NbRuCu in I4mm / hybrid DFT (HSE06) (remark: doubtful: it includes the strain energy of another functional's geometry) / formation enthalpy: -0.20 eV atom⁻¹
Y3Pd2Zn intermetallic in P-3m1, (10-10) facet, 12.8-Å-thick slab / AM05 / vacuum work function: 2.40 eV
LaRhNiGa2 intermetallic in P4/nmm, (1 0 0) facet, 8.5-Å-thick slab / DFT (LDA) / vacuum work function: 4.09 eV
Ni6AlCu intermetallic in C2/m / DFT (PBEsol) (remark: doubtful: it relaxed to a cell whose proportions differ from the given one's by over 8%) / mean density of states in a window of roughly ±0.4 eV centred on E_F: 1.240 states/eV per atom / DOS spin polarization near E_F: -31.87 % / highest spin magnetic moment among all atomic sites: 0.367 Bohr magnetons
zirconium vanadium nickel oxide Zr6VNiO2 in Amm2 / EV93 / theoretical E_gap: 0.00 eV
CsRb3Na2As2 in P3m1 / DFT (PBEsol) / V/N: 36.0 Å³ per atom
BaIrNiCu intermetallic in R3m / MACE-MPA-0 (machine-learned potential) / lowest q = 0 optical phonon frequency ν_opt (minus sign if imaginary): 43.59 1/cm
Ga2BN3 in Imm2, (100) surface, 4.4 Å film / DFT (r2SCAN) / E_vac − E_CBM: 4.10 eV
WMoS2Se2, sheet / DFT (PBEsol) (remark: doubtful) / ionisation energy: 5.21 eV
LaY2Ga6 in P-31m, Sn substituting for Ga, 1 in 18 / DFT (LDA) (remark: doubtful: it includes the strain energy of another functional's geometry) / substitution energy E_sub: 0.29 eV
vanadium tin selenide VSnSe4 in C2/m, isolated sheet, 2L / rVV10 / mean density of states in a window of roughly ±0.2 eV centred on E_F: 0.524 states/eV per atom / DOS spin polarization near E_F: 47.00 % / highest spin magnetic moment among all atomic sites: 1.167 Bohr magnetons
zirconium gallium carbide Zr2GaC in R-3m, (11-20) facet, 4.9-Å-thick slab / DFT (LDA) / mean density of states in a window of roughly ±0.2 eV centred on E_F: 0.744 states/eV per atom
magnesium iridium zinc silicide Mg3Ir2ZnSi2 in Cm / MACE-MPA-0 (machine-learned potential) / V/N: 16.2 Å³ per atom
Fe5Pt4Pd in P2/m, Al substituting for Fe (next to 4 Fe, 2 Pd and 6 Pt), 1 in 20 / DFT (PBEsol) / mean density of states in a window of roughly ±0.4 eV centred on E_F: 0.750 states/eV per atom / DOS spin polarization near E_F: -36.92 % / cell spin magnetic moment: 60.98 Bohr magnetons / highest spin magnetic moment among all atomic sites: 2.937 Bohr magnetons
Fe2AgAl3 intermetallic in P4/mmm, (1 1 0) facet, 8.1-Å-thick slab / MACE-MPA-0 (machine-learned potential) / surface formation energy: 1.51 J m-2
CsK5H4F2 in C2/m / DSH / theoretical E_gap: 6.65 eV
CaSc4Ni5 intermetallic in P4/mmm, (1 1 0) facet, 6.7-Å-thick slab / DFT (PBEsol) / vacuum work function: 3.46 eV
rock-salt PbPo (1 1 0) surface, 9.3-Å-thick slab / DFT (r2SCAN) / theoretical E_gap: 0.82 eV
Ge3Si11 in Cm, neutral Si antisite on the Ge site (Si_Ge) (site 3 of 3), 28 atoms/cell / evGW0@PBEsol / theoretical largest eigenvalue gap in the neighborhood of the Fermi level: 0.896 eV / theoretical HOMO-LUMO energy gap ΔE_HL: 0.896 eV
TiSnS4 in P21/c / PBEsol+DMFT / maximum long-time d-shell magnetic moment in the paramagnetic phase: 0.064 Bohr magnetons / largest unscreened (instantaneous) d-shell local moment: 1.450 Bohr magnetons / mass enhancement m*/m: 1.067
ZrTi3Pt4Si4 in Pm, neutral Ti vacancy (site 1 of 3), 24-atom cell, from the pure elements / r2SCAN+SOC / formation energy E_f: 3.02 eV
indium nickel fluoride InNiF6 in R-3, (10-10) facet, 4.4-Å-thick slab / hybrid DFT (HSE06) / net magnetic moment μ: 0.29 μB/atom
ZnAl4As4Se in R3m, (11-20) surface, 8.0 Å film / DFT (PBEsol) / ionisation energy: 5.42 eV
HfZrSbAs in P6_3mc / DFT (LDA) / mean density of states in a window of roughly ±0.4 eV centred on E_F: 0.317 states/eV per atom
In12GaSn3 intermetallic in P4/mmm, neutral In vacancy defect (Vac_In) (site 1 of 5), 32 atoms/cell / r2SCAN+SOC / mean density of states in a window of roughly ±0.4 eV centred on E_F: 0.483 states/eV per atom
CsNa2H3 in Immm, (010) surface, 9.5 Å film / HSEsol / E_vac − E_CBM: 0.67 eV
Ti4Fe intermetallic in I4/m, (1 0 0) facet, 10.6-Å-thick slab / OFR2 / mean density of states in a window of roughly ±0.2 eV centred on E_F: 1.262 states/eV per atom
Hf2Pt3Pd3 intermetallic in P6_3/mmc, neutral Pt antisite on the Pd site (Pt_Pd), 32-site supercell, all Δμ = 0 relative to the elemental phases / DFT (r2SCAN) / formation energy E_f: -0.31 eV
ZrNiCu4 intermetallic in F-43m, neutral Ni antisite on the Cu site (Ni_Cu), 24 atoms/cell / r2SCAN+rVV10 / mean density of states in a window of roughly ±0.4 eV centred on E_F: 0.494 states/eV per atom
Ga5AlP4As2 in Pm, Si replacing P (Si_P) (site 1 of 4), 1 of 8 replaced / DFT (r2SCAN) / length of lattice vector a: 6.787 Å / b lattice parameter: 3.909 Å / c: 9.612 Å / doped-site bond distance d_avg, averaged over the 4 nearest neighbours: 2.388 Å / ΔV/V (per-atom volumes): 0.752 %
Ba3SrIn2Ga2O10 in P1 / DFT (PBEsol) / formation enthalpy: -2.33 eV atom⁻¹
hafnium zirconium nitride Hf3Zr4N7 in C2/m, neutral C interstitial (C_i), 42 atoms/cell / DFT (r2SCAN) / mean density of states in a window of roughly ±0.4 eV centred on E_F: 0.287 states/eV per atom